Relaxed structures from a DFT study of Zr(NEtMe)4 adsorbed on β-Si3N4(0001) with 6.0 OH and 6.0 NH per nm²

They can include metastable forms and reference structures, such as a clean host or a free molecule. Learned potentials proposed many of the starting structures, and made any amorphous part.

A slab (C12H68N64O9Si45Zr), relaxed in r2SCAN+rVV10 with the first 60 atoms held:
199
Lattice="13.1581 0 0 -6.5791 11.3953 0 0 0 32" pbc="T T F"
H 10.907 0.976 5
H 6.859 1.361 5
H 1.971 1.461 5
H 4.328 4.775 5
H 0.28 5.159 5
H 8.55 5.26 5
H -2.251 8.573 5
H 6.859 8.957 5
H 1.971 9.058 5
H 4.546 1.866 5.36
H -0.657 2.727 5.36
H 9.268 3.005 5.359
H -2.033 5.664 5.36
H 5.922 6.525 5.36
H 2.689 6.803 5.359
H 4.546 9.463 5.36
H -0.657 10.323 5.36
H -3.89 10.602 5.359
N 8.772 0 6.197
Si 10.487 0.212 6.197
Si 7.731 1.379 6.197
Si 1.52 2.207 6.197
N -0.203 2.392 6.197
N 4.609 2.426 6.197
N 8.752 2.779 6.197
N 2.193 3.798 6.197
Si 3.908 4.011 6.197
Si 1.152 5.177 6.197
Si 8.099 6.006 6.197
N -1.97 6.225 6.197
N 6.376 6.191 6.197
N 2.173 6.577 6.197
N -4.386 7.597 6.197
Si -2.672 7.809 6.197
Si 7.731 8.975 6.197
Si 1.52 9.804 6.197
N -0.203 9.989 6.197
N 4.609 10.023 6.197
N -4.406 10.375 6.197
N 4.386 0 7.649
N 10.985 1.02 7.649
N 1.97 1.372 7.649
N 6.782 1.406 7.649
Si 5.059 1.591 7.649
Si -1.152 2.42 7.649
Si 9.251 3.586 7.649
N -2.193 3.799 7.649
N 4.406 4.818 7.649
N 0.203 5.205 7.649
N 8.549 5.171 7.649
Si -1.52 5.389 7.649
Si 5.427 6.218 7.649
Si 2.672 7.384 7.649
N 4.386 7.597 7.649
N -2.173 8.617 7.649
N 1.97 8.969 7.649
N 6.782 9.003 7.649
Si 5.059 9.188 7.649
Si -1.152 10.017 7.649
Si -3.908 11.183 7.649
N 8.768 0 9.113
Si 10.488 0.199 9.101
Si 7.737 1.39 9.098
Si 1.507 2.209 9.101
N -0.219 2.39 9.098
N 4.613 2.407 9.102
N 8.76 2.792 9.098
N 2.193 3.8 9.123
Si 3.914 3.996 9.099
Si 1.161 5.191 9.098
Si 8.084 6.008 9.098
N -1.968 6.205 9.097
N 6.359 6.196 9.098
N 2.191 6.589 9.097
N -4.385 7.599 9.12
Si -2.664 7.794 9.097
Si 7.742 8.991 9.097
Si 1.504 9.806 9.096
N -0.222 9.993 9.101
N 4.615 10.007 9.102
N -4.392 10.394 9.105
N 4.419 4.792 10.549
N 0.219 5.235 10.546
N 1.947 8.972 10.544
N 6.806 9.03 10.548
N 10.982 0.992 10.554
N 1.96 1.389 10.561
N 6.799 1.429 10.552
Si 5.078 1.588 10.569
Si -1.171 2.397 10.558
Si 9.24 3.603 10.561
N 10.958 3.79 10.645
N 8.52 5.175 10.55
Si -1.502 5.371 10.554
Si 5.416 6.204 10.562
Si 2.672 7.405 10.558
N -2.159 8.587 10.55
Si 5.085 9.188 10.565
Si -1.163 10 10.566
Si -3.913 11.207 10.572
N 4.393 7.601 10.66
N -2.191 11.394 10.67
N -0.164 2.422 11.927
Si 10.487 0.222 12.033
Si 7.739 1.353 12.013
Si 1.515 2.242 12.011
N 4.562 2.447 11.975
N 8.758 2.734 11.971
Si 3.889 4.027 12.021
Si 1.145 5.173 12.018
Si 8.118 6.018 12.016
N -2.026 6.218 11.957
N 6.416 6.224 11.967
N 2.192 6.534 11.959
Si -2.679 7.802 12.011
Si 7.737 8.959 12.015
Si 1.543 9.814 12.01
N -0.162 10.011 11.97
N 4.582 10.038 11.984
N -4.405 10.343 11.982
N -4.379 7.6 12.149
N 2.2 11.392 12.123
N 2.19 3.813 12.165
H 9.526 2.654 12.637
H -2.491 5.597 12.619
H 2.961 6.439 12.622
H 6.115 6.948 12.621
H 4.091 9.416 12.627
H -0.471 10.717 12.639
H 4.127 1.826 12.656
H -0.599 2.853 12.735
H -3.649 10.271 12.663
H 5.292 5.22 13.195
H -0.587 5.818 13.173
H 1.882 8.035 13.243
H -1.263 8.95 13.218
H 5.998 9.529 13.199
H 1.84 0.465 13.312
O 10.881 1.093 13.339
O 6.763 1.308 13.323
H 6.044 1.957 13.263
H 8.438 4.24 13.254
O 4.374 4.915 13.299
O 0.168 5.22 13.318
O 8.636 5.188 13.324
O -2.173 8.624 13.321
O 6.732 8.897 13.298
O 2.072 8.985 13.314
O 1.963 1.43 13.373
H 11.702 1.037 13.872
H -2.357 10.914 14.142
H -1.637 3.049 14.593
H 0.071 3.363 14.78
H -4.109 9.125 14.857
H 4.218 1.011 15.08
C -2.578 11.336 15.137
H 5.33 2.919 15.267
C -0.805 2.968 15.316
H 1.425 4.704 15.422
H 3.131 5.105 15.378
N -3.948 11.109 15.548
N -0.542 1.567 15.642
H 6.781 9.917 15.626
H 10.57 1.026 15.818
C -4.24 9.705 15.78
H -1.851 10.885 15.831
Zr 1.548 1.422 16.017
H 5.178 4.494 16.04
C 2.368 4.565 15.95
N 2.688 3.16 16.094
H -1.294 4.92 16.089
C 5.186 3.419 16.228
C 7.515 9.494 16.316
C 11.522 0.916 16.354
H 7.297 8.428 16.403
C -1.114 3.914 16.475
H -3.505 9.286 16.49
H 5.15 11.246 16.452
C 3.89 2.96 16.893
H 6.044 3.192 16.864
H 2.281 5.061 16.933
H -2.006 3.603 17.02
H 3.985 1.894 17.143
H -0.28 3.972 17.178
H 7.385 9.964 17.291
H 11.372 1.31 17.366
H 3.787 3.475 17.863
N 1.462 1.013 18.051
H -3.583 10.979 18.084
H -0.248 2.151 18.407
C 2.399 0.178 18.776
H 1.645 3.681 18.871
C 0.62 1.777 18.957
H 3.099 0.758 19.395
H -4.705 10.88 19.452
C 1.311 2.965 19.626
H 0.218 1.107 19.735
H 2.183 2.653 20.202
H 0.627 3.477 20.307

A slab (C12H68N64O9Si45Zr), relaxed in r2SCAN+rVV10 with the first 60 atoms held:
199
Lattice="13.1581 0 0 -6.5791 11.3953 0 0 0 32" pbc="T T F"
H 10.907 0.976 5
H 6.859 1.361 5
H 1.971 1.461 5
H 4.328 4.775 5
H 0.28 5.159 5
H 8.55 5.26 5
H -2.251 8.573 5
H 6.859 8.957 5
H 1.971 9.058 5
H 4.546 1.866 5.36
H -0.657 2.727 5.36
H 9.268 3.005 5.359
H -2.033 5.664 5.36
H 5.922 6.525 5.36
H 2.689 6.803 5.359
H 4.546 9.463 5.36
H -0.657 10.323 5.36
H -3.89 10.602 5.359
N 8.772 0 6.197
Si 10.487 0.212 6.197
Si 7.731 1.379 6.197
Si 1.52 2.207 6.197
N -0.203 2.392 6.197
N 4.609 2.426 6.197
N 8.752 2.779 6.197
N 2.193 3.798 6.197
Si 3.908 4.011 6.197
Si 1.152 5.177 6.197
Si 8.099 6.006 6.197
N -1.97 6.225 6.197
N 6.376 6.191 6.197
N 2.173 6.577 6.197
N -4.386 7.597 6.197
Si -2.672 7.809 6.197
Si 7.731 8.975 6.197
Si 1.52 9.804 6.197
N -0.203 9.989 6.197
N 4.609 10.023 6.197
N -4.406 10.375 6.197
N 4.386 0 7.649
N 10.985 1.02 7.649
N 1.97 1.372 7.649
N 6.782 1.406 7.649
Si 5.059 1.591 7.649
Si -1.152 2.42 7.649
Si 9.251 3.586 7.649
N -2.193 3.799 7.649
N 4.406 4.818 7.649
N 0.203 5.205 7.649
N 8.549 5.171 7.649
Si -1.52 5.389 7.649
Si 5.427 6.218 7.649
Si 2.672 7.384 7.649
N 4.386 7.597 7.649
N -2.173 8.617 7.649
N 1.97 8.969 7.649
N 6.782 9.003 7.649
Si 5.059 9.188 7.649
Si -1.152 10.017 7.649
Si -3.908 11.183 7.649
N 8.768 0 9.122
Si 10.489 0.202 9.097
Si 7.739 1.39 9.098
Si 1.504 2.208 9.098
N -0.222 2.4 9.099
N 4.613 2.407 9.101
N 8.76 2.793 9.098
N 2.194 3.799 9.127
Si 3.916 3.997 9.1
Si 1.163 5.192 9.098
Si 8.084 6.007 9.097
N -1.961 6.209 9.099
N 6.36 6.188 9.096
N 2.186 6.591 9.101
N -4.382 7.593 9.116
Si -2.666 7.796 9.096
Si 7.737 8.982 9.109
Si 1.507 9.805 9.102
N -0.219 9.994 9.098
N 4.608 10.009 9.099
N -4.393 10.385 9.099
N 10.953 1.029 10.54
N -2.157 8.59 10.548
N 1.937 1.373 10.551
N 6.8 1.431 10.554
Si 5.077 1.581 10.562
Si -1.178 2.41 10.553
Si 9.243 3.605 10.559
N 4.424 4.787 10.555
N 0.224 5.23 10.554
N 8.515 5.171 10.551
Si -1.498 5.39 10.56
Si 5.417 6.209 10.559
Si 2.68 7.409 10.56
N 4.393 7.595 10.637
N 1.948 8.974 10.558
N 6.809 9.004 10.555
Si 5.091 9.191 10.564
Si -1.163 10.004 10.559
Si -3.921 11.19 10.566
N -2.196 3.808 10.659
N -2.198 11.393 10.66
N 4.607 10.068 11.937
Si 10.488 0.205 12.012
Si 7.738 1.352 12.017
Si 1.524 2.217 12.01
N -0.179 2.435 11.962
N 4.56 2.43 11.974
N 8.764 2.733 11.974
Si 3.895 4.013 12.018
Si 1.16 5.162 12.017
Si 8.109 6.027 12.01
N -2.008 6.239 11.973
N 6.4 6.233 11.981
N 2.196 6.531 11.97
Si -2.696 7.816 12.007
Si 1.548 9.807 12.032
N -0.162 10.035 11.959
N -4.398 10.329 11.981
N -4.383 7.598 12.147
Si 7.683 8.967 12.083
N 2.194 3.795 12.166
N 2.204 11.391 12.166
H 4.078 1.804 12.619
H 9.553 2.617 12.611
H -0.478 3.164 12.609
H -2.5 5.613 12.612
H 2.978 6.431 12.617
H 6.15 7.033 12.575
H -3.605 10.214 12.611
H -0.468 10.751 12.616
H 5.189 9.752 12.726
H 1.88 0.395 13.14
H 5.277 5.265 13.132
H 11.878 1.413 13.167
H 6.009 1.955 13.205
H 8.456 4.2 13.152
H -0.575 5.764 13.19
H 1.818 7.985 13.184
H -1.292 9.01 13.183
O 10.977 1.071 13.316
O 6.75 1.335 13.321
O 2.013 1.353 13.307
O 4.392 4.882 13.312
O 0.171 5.15 13.32
O 8.615 5.152 13.302
O -2.199 8.674 13.312
O 6.693 8.934 13.311
O 1.939 8.937 13.355
H 4.349 7.59 14.089
H 5.885 9.002 14.65
H 3.546 9.828 14.764
H -3.13 10.403 14.875
C 4.655 7.517 15.14
H -4.735 8.281 15.11
H 8.73 6.56 15.155
H 5.443 6.76 15.193
H 3.375 0.718 15.338
N 5.274 8.823 15.502
H 4.787 10.876 15.451
H 1.118 0.941 15.6
C 4.279 9.919 15.569
H 3.127 6.127 15.657
C 8.836 7.477 15.743
C -2.913 11.117 15.672
H 2.631 7.809 15.845
H -1.832 11.117 15.833
H -3.257 7.699 15.87
C 3.461 7.115 15.979
H 3.753 9.904 16.525
H -0.227 0.449 16.631
C 0.866 0.538 16.587
N -5.087 10.647 16.843
H 3.701 7.061 17.042
N 8.111 7.381 17.011
C -3.634 10.713 16.952
Zr 6.916 8.996 17.072
H 8.354 5.318 17.23
H 1.156 1.279 17.346
H -3.274 9.731 17.276
H -2.523 6.306 17.565
H 3.203 0.027 17.755
C 8.473 6.237 17.822
H 5.585 7.05 18.274
C -3.261 6.304 18.368
H 7.773 6.171 18.659
N 6.012 9.027 18.898
H 12.452 0.393 19.027
H -3.057 5.439 19.002
H -3.124 7.209 18.963
C 5.425 7.717 19.135
H 4.341 7.774 19.301
H -5.687 11.242 19.544
C 6.417 11.28 19.826
H 5.875 7.219 20.005
C 5.865 9.888 20.054
H 4.799 9.952 20.325
H -0.258 0.484 20.732
H 6.367 9.425 20.919

A slab (C12H68N64O9Si45Zr), relaxed in r2SCAN+rVV10 with the first 60 atoms held:
199
Lattice="13.1581 0 0 -6.5791 11.3953 0 0 0 32" pbc="T T F"
H 10.907 0.976 5
H 6.859 1.361 5
H 1.971 1.461 5
H 4.328 4.775 5
H 0.28 5.159 5
H 8.55 5.26 5
H -2.251 8.573 5
H 6.859 8.957 5
H 1.971 9.058 5
H 4.546 1.866 5.36
H -0.657 2.727 5.36
H 9.268 3.005 5.359
H -2.033 5.664 5.36
H 5.922 6.525 5.36
H 2.689 6.803 5.359
H 4.546 9.463 5.36
H -0.657 10.323 5.36
H -3.89 10.602 5.359
N 8.772 0 6.197
Si 10.487 0.212 6.197
Si 7.731 1.379 6.197
Si 1.52 2.207 6.197
N -0.203 2.392 6.197
N 4.609 2.426 6.197
N 8.752 2.779 6.197
N 2.193 3.798 6.197
Si 3.908 4.011 6.197
Si 1.152 5.177 6.197
Si 8.099 6.006 6.197
N -1.97 6.225 6.197
N 6.376 6.191 6.197
N 2.173 6.577 6.197
N -4.386 7.597 6.197
Si -2.672 7.809 6.197
Si 7.731 8.975 6.197
Si 1.52 9.804 6.197
N -0.203 9.989 6.197
N 4.609 10.023 6.197
N -4.406 10.375 6.197
N 4.386 0 7.649
N 10.985 1.02 7.649
N 1.97 1.372 7.649
N 6.782 1.406 7.649
Si 5.059 1.591 7.649
Si -1.152 2.42 7.649
Si 9.251 3.586 7.649
N -2.193 3.799 7.649
N 4.406 4.818 7.649
N 0.203 5.205 7.649
N 8.549 5.171 7.649
Si -1.52 5.389 7.649
Si 5.427 6.218 7.649
Si 2.672 7.384 7.649
N 4.386 7.597 7.649
N -2.173 8.617 7.649
N 1.97 8.969 7.649
N 6.782 9.003 7.649
Si 5.059 9.188 7.649
Si -1.152 10.017 7.649
Si -3.908 11.183 7.649
N 8.771 0.002 9.128
Si 10.494 0.209 9.131
Si 7.742 1.391 9.092
Si 1.502 2.209 9.094
N -0.225 2.385 9.104
N 4.612 2.409 9.097
N 8.767 2.791 9.098
N 2.191 3.8 9.122
Si 3.912 3.998 9.098
Si 1.162 5.192 9.098
Si 8.087 6.006 9.095
N -1.962 6.204 9.102
N 6.363 6.192 9.095
N 2.192 6.587 9.096
N -4.381 7.593 9.115
Si -2.663 7.792 9.096
Si 7.741 8.982 9.098
Si 1.507 9.808 9.095
N -0.219 9.998 9.096
N 4.619 10.017 9.101
N -4.392 10.385 9.1
N 1.968 1.384 10.534
N 6.795 1.435 10.539
N 4.424 4.792 10.549
N 8.523 5.17 10.546
N -2.158 8.591 10.545
N 1.941 8.966 10.538
N 6.805 9.009 10.545
N 10.96 1.005 10.61
Si 5.072 1.585 10.556
Si -1.164 2.387 10.576
Si 9.255 3.604 10.557
N 0.227 5.235 10.553
Si -1.494 5.38 10.565
Si 5.419 6.208 10.556
Si 2.682 7.405 10.552
N 4.397 7.599 10.645
Si 5.085 9.195 10.564
Si -1.161 10.002 10.558
Si -3.917 11.198 10.562
N -2.187 3.795 10.665
N -2.195 11.391 10.667
N -0.137 2.396 11.935
N 4.56 10.048 11.935
Si 7.735 1.355 11.991
Si 1.551 2.222 11.997
N 4.573 2.441 11.972
N 8.768 2.733 11.971
Si 3.902 4.025 12.018
Si 1.158 5.161 12.019
Si 8.117 6.025 12.005
N -2.009 6.241 11.971
N 6.412 6.223 11.967
N 2.209 6.524 11.956
Si -2.689 7.818 12.007
Si 7.707 8.96 12.027
Si 1.555 9.809 12.003
N -0.158 10.022 11.959
N -4.411 10.334 11.984
Si 10.508 0.217 12.134
N -4.382 7.602 12.127
N 8.765 0.001 12.179
N 2.205 3.804 12.164
H 4.062 1.822 12.604
H 9.561 2.62 12.602
H -2.48 5.619 12.628
H 2.99 6.42 12.605
H 6.116 6.957 12.613
H -3.618 10.203 12.613
H -0.46 10.75 12.606
H -0.584 2.778 12.759
H 4.53 9.46 12.758
H 1.954 0.41 13.121
H 5.974 1.979 13.117
H 1.883 7.962 13.11
H 8.452 4.224 13.168
H 5.291 5.229 13.192
H -0.558 5.826 13.178
H -1.305 9.016 13.193
O 2.134 1.36 13.261
O 6.727 1.374 13.284
O 4.387 4.887 13.319
O 0.189 5.221 13.327
O 8.626 5.174 13.305
O -2.218 8.694 13.306
O 6.704 8.835 13.284
O 2.014 8.914 13.288
O 10.918 0.887 13.547
H 6.401 9.554 13.933
H 0.032 1.807 14.371
H 8.848 0.899 14.482
H 4.218 8.409 14.625
H -0.078 3.515 14.846
H 9.341 3.284 14.931
H 1.766 10.095 15.028
C 0.103 2.498 15.215
H -5.011 9.801 15.199
H 0.354 11.15 15.198
H 1.202 0.136 15.302
N 6.089 10.259 15.444
N 8.801 0.71 15.484
H 7.181 2.038 15.598
H 1.143 2.44 15.554
C 1.347 10.921 15.595
Zr 11.24 0.488 15.665
H 6.483 8.211 15.692
C 4.357 8.502 15.704
C -5.653 10.55 15.687
C 9.003 3.138 15.96
C 5.761 8.959 16.049
C 8.149 1.896 16.09
H 4.146 7.527 16.148
H 3.604 9.196 16.091
N -0.843 2.103 16.236
H 8.436 4.027 16.24
H 9.89 3.082 16.59
H 1.244 10.618 16.634
H -5.398 10.524 16.756
H 7.954 1.675 17.14
H -1.141 3.991 17.09
H 5.879 9.006 17.14
C -0.835 2.976 17.395
H 1.263 3.574 17.488
N 10.727 0.106 17.669
H 6.25 11.276 17.819
H 2.093 11.379 17.987
H 11.569 2.612 18.095
C 0.516 3.071 18.102
H 0.893 2.077 18.353
C 5.362 11.282 18.451
C 9.587 0.063 18.565
H 9.361 2.193 18.927
H 0.41 3.642 19.027
H 5.321 10.323 18.986
H 12.102 0.671 19.202
H 3.058 10.543 19.179
C 9.453 1.267 19.499
H 8.561 1.162 20.122
H 10.308 1.368 20.168

A slab (C12H68N64O9Si45Zr), relaxed in r2SCAN+rVV10 with the first 60 atoms held:
199
Lattice="13.1581 0 0 -6.5791 11.3953 0 0 0 32" pbc="T T F"
H 10.907 0.976 5
H 6.859 1.361 5
H 1.971 1.461 5
H 4.328 4.775 5
H 0.28 5.159 5
H 8.55 5.26 5
H -2.251 8.573 5
H 6.859 8.957 5
H 1.971 9.058 5
H 4.546 1.866 5.36
H -0.657 2.727 5.36
H 9.268 3.005 5.359
H -2.033 5.664 5.36
H 5.922 6.525 5.36
H 2.689 6.803 5.359
H 4.546 9.463 5.36
H -0.657 10.323 5.36
H -3.89 10.602 5.359
N 8.772 0 6.197
Si 10.487 0.212 6.197
Si 7.731 1.379 6.197
Si 1.52 2.207 6.197
N -0.203 2.392 6.197
N 4.609 2.426 6.197
N 8.752 2.779 6.197
N 2.193 3.798 6.197
Si 3.908 4.011 6.197
Si 1.152 5.177 6.197
Si 8.099 6.006 6.197
N -1.97 6.225 6.197
N 6.376 6.191 6.197
N 2.173 6.577 6.197
N -4.386 7.597 6.197
Si -2.672 7.809 6.197
Si 7.731 8.975 6.197
Si 1.52 9.804 6.197
N -0.203 9.989 6.197
N 4.609 10.023 6.197
N -4.406 10.375 6.197
N 4.386 0 7.649
N 10.985 1.02 7.649
N 1.97 1.372 7.649
N 6.782 1.406 7.649
Si 5.059 1.591 7.649
Si -1.152 2.42 7.649
Si 9.251 3.586 7.649
N -2.193 3.799 7.649
N 4.406 4.818 7.649
N 0.203 5.205 7.649
N 8.549 5.171 7.649
Si -1.52 5.389 7.649
Si 5.427 6.218 7.649
Si 2.672 7.384 7.649
N 4.386 7.597 7.649
N -2.173 8.617 7.649
N 1.97 8.969 7.649
N 6.782 9.003 7.649
Si 5.059 9.188 7.649
Si -1.152 10.017 7.649
Si -3.908 11.183 7.649
N 8.772 0 9.125
Si 10.493 0.198 9.097
Si 7.739 1.391 9.098
Si 1.512 2.205 9.121
N -0.216 2.397 9.099
N 4.618 2.411 9.101
N 8.767 2.79 9.097
N 2.195 3.799 9.121
Si 3.913 3.995 9.099
Si 1.161 5.185 9.096
Si 8.082 6.008 9.097
N -1.965 6.212 9.095
N 6.356 6.186 9.101
N 2.184 6.588 9.097
N -4.385 7.595 9.119
Si -2.666 7.799 9.102
Si 7.739 8.984 9.093
Si 1.502 9.805 9.098
N -0.222 9.991 9.102
N 4.609 10.003 9.098
N -4.395 10.386 9.101
N 11.007 0.99 10.547
N 0.22 5.229 10.545
N 8.517 5.174 10.549
N 1.945 8.971 10.55
N 6.788 8.975 10.533
Si 5.077 9.166 10.549
N 4.387 0.007 10.64
N 1.945 1.39 10.586
N 6.804 1.435 10.554
Si 5.077 1.587 10.565
Si -1.16 2.413 10.557
Si 9.251 3.61 10.553
N -2.191 3.804 10.646
N 4.412 4.783 10.556
Si -1.501 5.391 10.555
Si 5.41 6.193 10.563
Si 2.661 7.397 10.56
N -2.172 8.598 10.558
Si -1.175 10.008 10.564
Si -3.921 11.209 10.566
N 4.38 7.586 10.66
N -4.436 10.339 11.932
Si 10.482 0.214 12.008
Si 7.752 1.367 12.008
N -0.193 2.444 11.982
N 4.566 2.433 11.982
N 8.787 2.733 11.96
Si 3.873 4.004 12.02
Si 1.155 5.148 12.01
Si 8.114 6.018 12.015
N -2.032 6.244 11.954
N 6.407 6.214 11.973
N 2.185 6.524 11.967
Si -2.695 7.836 12.033
Si 7.739 8.969 11.993
Si 1.533 9.814 12.012
N -0.166 10.018 11.965
N 4.567 10.019 11.969
Si 1.515 2.169 12.11
N 2.179 3.784 12.168
N 8.763 7.601 12.155
N 2.205 11.392 12.153
H 4.104 1.812 12.649
H 9.561 2.641 12.616
H -0.48 3.204 12.6
H -2.496 5.62 12.614
H 2.966 6.421 12.616
H 6.103 6.936 12.624
H 4.047 9.399 12.593
H -0.487 10.709 12.641
H -4.395 10.956 12.747
H 11.862 1.488 13.082
H -0.594 5.807 13.131
H 5.949 9.547 13.073
H 6.043 1.987 13.22
H 8.455 4.228 13.224
H 5.279 5.196 13.193
H 1.879 8.022 13.214
O 10.989 1.086 13.293
O 6.796 1.378 13.324
O 4.364 4.884 13.31
O 0.138 5.18 13.287
O 8.63 5.179 13.319
H -1.282 8.95 13.267
O 2.056 8.973 13.315
O 6.734 8.996 13.292
O 1.903 1.306 13.398
O -2.183 8.609 13.371
H 4.793 0.178 13.727
H -5.617 10.477 14.557
H -3.147 10.884 14.551
C 4.363 0.042 14.729
H -0.819 3.657 14.85
H 5.516 11.336 15.056
H -0.564 1.949 15.205
H 5.659 2.694 15.32
H -1.564 10.748 15.28
N 4.099 1.269 15.439
H 3.254 4.734 15.433
N -5.682 10.76 15.535
Zr 2.071 1.457 15.617
C -0.384 2.965 15.583
H 5.671 9.685 15.64
H 0.815 5.274 15.679
H 6.868 0.582 15.814
N 1.027 3.204 15.781
C 6.009 10.715 15.807
C 5.217 1.984 16.037
H -3.951 9.627 15.998
H 7.687 8.725 16.093
C 1.294 4.52 16.319
C -4.997 9.69 16.295
C 2.781 4.8 16.415
H -0.964 3.063 16.515
C 6.337 1.117 16.602
H 4.803 2.597 16.843
H 2.96 5.799 16.817
H 7.061 1.758 17.109
H 3.265 4.081 17.079
C 5.627 11.167 17.2
H 5.959 0.395 17.328
H 0.828 4.619 17.316
H 4.542 11.116 17.301
H 12.517 0.797 17.392
H -5.042 9.911 17.358
H -2.87 11.195 17.641
N 2.216 1.279 17.719
H 6.062 10.533 17.973
H 0.59 2.49 18.18
C 3.176 0.408 18.372
C 1.357 1.916 18.706
H 3.937 0.964 18.939
H 2.627 3.622 19.142
H -3.891 11.119 19.087
H 0.826 1.148 19.297
C 2.075 2.85 19.681
H 2.775 2.313 20.322
H 1.347 3.342 20.329

The free adsorbate (C12H32N4Zr), relaxed in r2SCAN+rVV10:
49
C12H32N4Zr
Zr 0.112 -0.051 0.195
C 3.591 -1.674 -1.698
C 2.068 -1.599 -1.78
N 1.407 -1.505 -0.494
C 1.498 -2.718 0.293
H 3.988 -0.801 -1.177
H 3.919 -2.566 -1.162
H 4.029 -1.709 -2.698
H 1.695 -2.483 -2.326
H 1.785 -0.728 -2.38
H 0.819 -2.669 1.153
H 1.206 -3.604 -0.294
H 2.505 -2.905 0.691
C -2.539 1.703 -1.58
C -1.14 2.234 -1.833
N -0.115 1.424 -1.218
C 1.216 1.939 -1.476
H -2.742 1.628 -0.51
H -2.664 0.709 -2.011
H -3.283 2.364 -2.027
H -0.964 2.299 -2.919
H -1.069 3.271 -1.459
H 1.488 1.885 -2.541
H 1.979 1.36 -0.93
H 1.328 2.987 -1.155
C -1.777 -2.134 -1.483
C -2.52 -1.721 -0.224
N -1.742 -0.861 0.647
C -2.477 -0.566 1.861
H -0.907 -2.749 -1.247
H -1.427 -1.263 -2.047
H -2.432 -2.708 -2.141
H -3.457 -1.209 -0.505
H -2.831 -2.627 0.323
H -1.883 0.056 2.532
H -2.744 -1.484 2.406
H -3.42 -0.037 1.647
C -0.534 2.833 1.822
C 0.438 1.991 2.629
N 0.797 0.744 1.983
C 1.755 0.01 2.788
H -0.807 3.732 2.376
H -1.456 2.283 1.608
H -0.098 3.137 0.87
H -0.003 1.776 3.619
H 1.345 2.584 2.835
H 1.349 -0.232 3.782
H 2.679 0.586 2.947
H 2.038 -0.929 2.306
